DFT results

Compound & Case & Method & Remark & Result \\
\hline
hydroxylated (101) face of α-cristobalite SiO$_{2}$ with 4.9 OH nm⁻² present as single silanols & band of the Hf-N stretch of N bonded to two C and Hf (mixed with the rock of CH3 bonded to C; one mode per cell) at the reacting site before the step O-Hf(NEtMe)(OH)2* + H2O → O-Hf(OH)3* + HNEtMe (earlier: Hf(NEtMe)4 binds at O-H and loses NEtMe as HNEtMe, then H2O replaces the grafted group's NEtMe with OH, releasing HNEtMe (twice)), cell covering 1.6 square nanometres & r2SCAN+rVV10 & such values missed their lab check in r2SCAN+rVV10; less sure, as it couples to atoms that were held & harmonic wavenumber 572 cm-1; harmonic wavenumber with D in place of H 503 cm-1 \\
clean monoclinic HfO$_{2}$(-111) surface & band of the Hf-O stretch of O bonded to three Hf and Mo (mixed with the Mo-O stretch of O bonded to three Hf and Mo; one mode per cell) at the reacting site after the step MoCl5 → MoCl4* + Cl*, cell covering 1.3 square nanometres & DFT-PBEsol & such values missed their lab check in r2SCAN+rVV10; the product may have lower forms; less sure, as it couples to atoms that were held & harmonic wavenumber 506 cm-1 \\
(2×1)-O on Mo(110), 0.5 ML, threefold hollow adsorption & band of the torsion of CH3 bonded to N (one mode per cell) at the reacting site after the step SiMe3(NMe2) → SiMe3* + NMe2*, cell covering 1.1 square nanometres & DFT-PBEsol & such values missed their lab check in r2SCAN+rVV10; the product may have lower forms & harmonic wavenumber 319 cm-1 \\
hydroxyl-terminated α-Al$_{2}$O$_{3}$(0001) (15.3 μ-OH/nm²) & band of the bend of CH bonded to two C and Ru (mixed with the skeletal bend at CH bonded to two C and Ru; the 5th highest in wavenumber of 7 such; 3 modes per cell) at the reacting site after the step Ru(chd)(CO)3 → Ru(chd)(CO)2* + CO (chd = 1,3-cyclohexadiene), cell covering 1.4 square nanometres & DFT-PBEsol & such values missed their lab check in r2SCAN+rVV10; the product may have lower forms & harmonic wavenumber (intensity-weighted mean) 987 cm-1 \\